[PBEsol] tetragonal PuSbTe (space group P4/nmm, #129): enthalpy of formation = -1.0 eV/atom
[rev-vdW-DF2] monoclinic ordered Sr₀.₅Ca₀.₅P₂O₄ (space group Cm, #8): enthalpy of formation = -2.2 eV/atom